First-principles data

PW6B95-D3(BJ)//ωB97X-D3(BJ) predicts that the gas-phase addition MoO2(acac)2 + NH3 → Mo(NH2O)(acac)2(OH) (acac: acetylacetonate) (remark: not checked against measurements; DFT didn't confirm the whole path; part of the path wasn't followed, so the barrier may be higher) has an enthalpy of the singlet transition state for step 1 of 2 relative to the separated reactants at 298 K of 237.4 kJ mol⁻¹. r²SCAN on HSE06 geometries gives Si on the Al site adjacent to Y on the Al site in alpha-Al2O3 (charge 0, spin 1/2, about C3 symmetry, nucleus: O with 1 Si at 1.71 Å and 3 Al at 1.90 to 2.11 Å, 1.71 Å from the atom with the most spin, mean of 3 alike) (remark: this charge is never the stable one) a net unpaired spin inside the atomic Voronoi polyhedron of 0.029 electrons. LAK on r²SCAN geometries predicts that a Ga atom (bonded to 4 O; 3.31 Å from the defect) at an O vacancy (charge +2; the missing O was bonded to 3 Ga; nearest metals Ga at 1.6 Å, Ga at 2.3 Å, Ga at 3.0 Å, Ga at 3.2 Å and Ga at 3.3 Å) in a-In–Ga–Zn–O with cation ratio In:Ga:Zn = 1:4:1 (remark: such values missed their lab check; a learned potential made the glass; includes a lasting rearrangement of the glass) has a ⁷¹Ga QCC (C_Q) of 24.0 MHz. RPBE gives an ordered alloy with bismuth at a site fraction x = 1/8 on the nitrogen sublattice of AlN (P6_3mc, #186) (wurtzite structure, neutral Al8N7Bi cell of symmetry P3m1) an average lattice constant a (per host unit cell) of 3.318 Å and an average c-axis length normalized to the host unit cell of 5.336 Å. r²SCAN on HSE06 geometries gives Ti on the Mg site adjacent to a Mg vacancy in periclase (MgO) (charge +2, spin 1, about C2v symmetry, nucleus: O with 5 Mg at 2.04 to 2.07 Å, 3.03 Å from the atom with the most spin, mean of 2 alike) (remark: HSE06, which gave the structure, may spread the hole too far) an e²qQ/h for ¹⁷O of -2.09 MHz and a net unpaired spin inside the atomic Voronoi polyhedron of 0.169 electrons. r²SCAN gives P63mc 4H-SiC with 2.78% Be occupancy of the C sublattice (1.3×10²¹ cm⁻³) (periodic array of neutral dopants, site beside 4 Si (quasi-cubic), at the undoped r2SCAN lattice, site symmetry 3m, no spin-orbit coupling) (remark: not checked against measurements; another form is close in energy, and other methods may prefer it) a ΔE on doping of the lowest split CBM level (minority spin) of 0.089 eV, a spectral weight, lowest split CBM level (minority spin) of 60 %, a doping-induced energy shift of the second-lowest CBM sublevel, minority spin of 0.278 eV and a minority-spin spectral weight of the second-lowest level of the split conduction band edge of 35 %. r²SCAN on HSE06 geometries gives B on the Si site adjacent to Cl on the C site in 4H-SiC (P6_3mc, #186) (4H polytype, charge -1, spin 1/2, on the hexagonal site of C and the quasi-cubic site of Si, about C1 symmetry, nucleus: C with 4 Si at 1.88 to 1.89 Å, 4.42 Å from the atom with the most spin) (remark: in a test radical the isotropic part was over 25% off the all-electron value) an isotropic ¹³C hyperfine coupling constant of 23.6 MHz and a dipolar ¹³C hyperfine coupling constant T (A∥ = a_iso + 2T) of 1.48 MHz. rev-vdW-DF2 gives IrCl(CO)3 adsorbed on Si-terminated IrSi(011) (axes b < a < c) precovered with 3.8 N(CH3)2 per nm² (1.57 nm² cell) (remark: it may split as it lands) a longest C–O bond in the adsorbed species of 1.30 Å and an Ir-Cl bond length of the adsorbed species of 2.63 Å. ωB97M-V/SMD//B3LYP-D4 predicts that the aqueous cleavage of the Si-N bond of Si(NH2)3-NH2 (a cluster model of silicon nitride) by HF (4 further explicit waters, etchant at 1 mol/L, associative path) (remark: this method missed its lab check; ωB97M-V's Si-N barriers are far below those from measured etch rates) has a maximum Gibbs energy rise from the reactants or any minimum to a later transition state at 25 °C of 18.0 kJ mol⁻¹ and a log10(k_Eyring/s⁻¹) per bond at 25 °C with 1 mol/L etchant of 9.6. r²SCAN gives Ge (Fd-3m) with Zn on 3.12% of the Ge sites (1.4×10²¹ cm⁻³) (periodic array of neutral dopants, at the undoped r2SCAN lattice) (remark: not checked against measurements) a calculated lattice-strain contribution to the doping-induced band gap change of 0.003 eV. ωB97X-D3(BJ) predicts that the GeH3F + HF → GeH2F2 + H2 protolysis transition state in the gas phase (singlet path) has an imaginary frequency magnitude of 1087 cm⁻¹, a Ge–H bond length (additional bond between the reactants) of 1.86 Å, a Mayer bond index of the additional Ge–H bond joining the two reactants of 0.19 and a Hirshfeld charge of the first reactant fragment of 0.15 e. rev-vdW-DF2 predicts that the reaction CHC(O)CCHO* → CC(O)CCHO* + H* on Ir(100) (remark: this method missed its lab check) has a transition-state energy relative to the adsorbed reactant of 1.06 eV. rev-vdW-DF2//r²SCAN+rVV10 predicts that Hf(NMe2)4 adsorbed on amorphous Ta2O5 with 4.7 OH per nm² (coverage 0.79 per nm², reacted: HfC8H26N4 (with H2 from the surface, on O)) (remark: not checked against measurements; one small patch, and a learned potential made the glass; the surface is metastable, as it has a lower form; other products may be lower) has an adsorption energy with surface reaction, referenced to the gas-phase molecule (exothermic negative) of -3.80 eV. r²SCAN+rVV10 predicts that Ca and Si co-doped wurtzite AlN (16.7% and 16.7% of cation sites, respectively) ((0001) film at +3% biaxial strain, one quasi-random Al32Ca8Si8N48 cell) has a mean Si bond length of 1.788 Å. r²SCAN+rVV10 predicts that a perovskite (BaZrO3)_8 cell with 1 O missing and Y occupying 2 of the Zr positions (lowest arrangement found, stress-free, space group Pmm2, pseudocubic axes a ≤ b ≤ c) (remark: not checked against measurements; includes local shifts around the defects) has a mean polar displacement Δ_Zr along a of 0.000 Å, a b component of the average Zr polar displacement of 0.025 Å and an average c-axis polar displacement of zirconium atoms of 0.000 Å. HSE06-D3(BJ)//r²SCAN+rVV10 gives the reaction Si(OiPr)4* + 4 H* (on O) → Si vacancy holding 4 H + Si(OiPr)4(g) at a top Si atom (originally bonded to 4 O) on a-SiO2 with 1.4 free OH/nm² (1.45 nm² cell) (remark: not checked against measurements; a state may be metastable; another Si also takes a fifth neighbour, which the equation doesn't show; one patch of a glass that a learned potential made; the site is in a strained three-membered ring; the surface is metastable, as it has a lower form) an etch product desorption energy of 1.35 eV.